First-principles data

r²SCAN run on tetragonal ScSnTe (111) (P4/nmm, tetragonal) finished: electron work function = 4.15 eV
r²SCAN run on Hf3Zr3N8 (Pmmn), (031) surface (remark: may be polar) finished: specific surface energy = 1.95 J/m²